compound & space group & method & result \\
\hline
Cl$_6$Fe$_2$Pd & C2/c & r2SCAN+U+rVV10 & mean Bader atomic volume of iron 13.3 Å³; mean Bader atomic volume of palladium 17.4 Å³; mean Bader atomic volume of chlorine 28.4 Å³ \\
AlSiY$_2$ & Pmc2$_1$ & DFT-r2SCAN & mean Bader atomic volume of yttrium 17.9 Å³; mean Bader atomic volume of aluminum 24.3 Å³; mean Bader atomic volume of silicon 33.6 Å³ \\
Ca4Pd3Ge & Pmm2 & DFT-r2SCAN & mean Bader atomic volume of calcium 15.1 Å³; mean Bader atomic volume of palladium 33.3 Å³; mean Bader atomic volume of germanium 32.2 Å³ \\
Fe$_3$Zn$_{22}$ & C2/m & DFT-r2SCAN & mean Bader atomic volume of iron 12.6 Å³; mean Bader atomic volume of zinc 14.2 Å³ \\
AmB$_3$O$_{10}$Yb$_4$ & Cm & DFT-r2SCAN & mean Bader atomic volume of ytterbium 14.4 Å³; mean Bader atomic volume of americium 20.7 Å³; mean Bader atomic volume of boron 1.7 Å³; mean Bader atomic volume of oxygen 15.0 Å³ \\
Au$_5$Sc$_4$Zn & P4/mmm & DFT-r2SCAN & mean Bader atomic volume of scandium 10.8 Å³; mean Bader atomic volume of gold 26.0 Å³; mean Bader atomic volume of zinc 13.1 Å³ \\
In$_4$NiYb & Cmcm & DFT-r2SCAN & mean Bader atomic volume of ytterbium 18.1 Å³; mean Bader atomic volume of nickel 16.6 Å³; mean Bader atomic volume of indium 24.2 Å³ \\
Au$_3$Ga$_4$Si$_2$Sr$_2$ & Cmmm & DFT-r2SCAN & mean Bader atomic volume of strontium 18.6 Å³; mean Bader atomic volume of gold 26.3 Å³; mean Bader atomic volume of gallium 16.5 Å³; mean Bader atomic volume of silicon 24.4 Å³ \\
CaCd$_3$Cl$_{12}$Cs$_4$ & Im$\bar{3}$m & r2SCAN+rVV10 & mean Bader atomic volume of cesium 37.3 Å³; mean Bader atomic volume of calcium 12.5 Å³; mean Bader atomic volume of cadmium 15.4 Å³; mean Bader atomic volume of chlorine 31.0 Å³ \\
Ca$_4$O$_9$Ta$_2$ & P6$_3$/m & DFT-r2SCAN & mean Bader atomic volume of calcium 12.2 Å³; mean Bader atomic volume of tantalum 9.5 Å³; mean Bader atomic volume of oxygen 15.6 Å³ \\
Ba$_3$Mn$_2$O$_9$Pu & P$\bar{3}$m1 & r2SCAN+U & mean Bader atomic volume of barium 21.1 Å³; mean Bader atomic volume of manganese 7.2 Å³; mean Bader atomic volume of plutonium 14.5 Å³; mean Bader atomic volume of oxygen 12.4 Å³ \\
AlCo$_2$Er$_2$ & Immm & DFT-r2SCAN & mean Bader atomic volume of erbium 16.5 Å³; mean Bader atomic volume of cobalt 20.9 Å³; mean Bader atomic volume of aluminum 15.4 Å³ \\
AuPdTa$_3$ & I4mm & DFT-r2SCAN & mean Bader atomic volume of tantalum 16.2 Å³; mean Bader atomic volume of palladium 17.3 Å³; mean Bader atomic volume of gold 19.7 Å³ \\
YAu8 & I4/mmm & DFT-r2SCAN & mean Bader atomic volume of yttrium 13.1 Å³; mean Bader atomic volume of gold 19.2 Å³ \\
C$_2$H$_4$O$_2$N$_2$ & P2$_1$/c & r2SCAN+rVV10 & mean Bader atomic volume of carbon 6.5 Å³; mean Bader atomic volume of hydrogen 3.9 Å³; mean Bader atomic volume of oxygen 16.3 Å³; mean Bader atomic volume of nitrogen 12.2 Å³ \\
Y3CoGa3Sn2 & P-62m & DFT-r2SCAN & mean Bader atomic volume of yttrium 16.6 Å³; mean Bader atomic volume of cobalt 17.3 Å³; mean Bader atomic volume of gallium 20.3 Å³; mean Bader atomic volume of tin 32.8 Å³ \\